* Sc2PtSn [P21/m]: r2SCAN meta-GGA shear elastic modulus 48.9 GPa, Young's modulus (Y) 127 GPa, transverse contraction ratio 0.29, crystallographic density D_x 8.06 g/cc, incompressibility K 99.7 GPa, universal anisotropy factor A_U 0.94
* CeF8NaRb2 [I-4m2]: HSE06 hybrid DFT maximum absolute local magnetic moment on F (atomic-sphere integration) 0.14 Bohr magnetons
* AsFeHgO [P4/nmm]: r2SCAN meta-GGA calculated band-gap energy 0.00 eV
* AgCl6K2Sb [P-1]: HSE06 hybrid DFT calculated direct gap E_g^dir 3.50 eV, calculated E_g^SOC 2.59 eV, calculated minimum direct band gap with spin-orbit coupling 3.28 eV
* NaPaSe4Tl2 [P2/m]: r²SCAN shifted to the HSE06 gap + SOC static refractive index n(0) 2.71, ion-clamped dielectric constant 7.36, index of refraction n for 589 nm light 3.07, birefringence in the long-wavelength limit 0.363, birefringence at a wavelength of 589 nm 0.566, energy at which direct absorption first reaches 1 per micrometre 2.03 eV
* AlAu4Zr5 [P4/mmm]: r2SCAN meta-GGA average QTAIM atomic volume of Zr 15.6 Å3, average QTAIM atomic volume of Au 23.9 Å3, average QTAIM atomic volume of Al 21.0 Å3
* CoO3V [P-1]: r²SCAN+U n(Co 3d) per atom summed over filled states 7.2, VBM-referenced center of mass of the occupied Co 3d partial DOS -3.24 eV, n(V 3d) per atom summed over filled states 2.9, VBM-referenced center of mass of the occupied V 3d partial DOS -3.46 eV, n(O 2p) per atom summed over filled states 5.0, VBM-referenced center of mass of the occupied O 2p partial DOS -4.09 eV
* As2STe2 [R-3m]: r²SCAN+rVV10 n(As 4s) per atom summed over filled states 1.9, VBM-referenced center of mass of the occupied As 4s partial DOS -10.40 eV, n(As 4p) per atom summed over filled states 2.9, n(Te 5s) per atom summed over filled states 1.9, VBM-referenced center of mass of the occupied Te 5s partial DOS -11.05 eV, n(Te 5p) per atom summed over filled states 4.1
* As2Ba4BrCl [P2/m]: r²SCAN+rVV10 n(Br 4p) per atom summed over filled states 5.8, VBM-referenced center of mass of the occupied Br 4p partial DOS -4.32 eV, n(Cl 3p) per atom summed over filled states 5.8, VBM-referenced center of mass of the occupied Cl 3p partial DOS -4.56 eV
* GaAl5 [P-3m1]: r2SCAN meta-GGA ΔH_f 0.03 eV per atom
* Ni14SbV [P4/mmm]: r2SCAN meta-GGA volume 11.2 Å3/atom
* Li3Mn2PaSe6 [C2/m]: r2SCAN meta-GGA net magnetization 0.00 μ_B/atom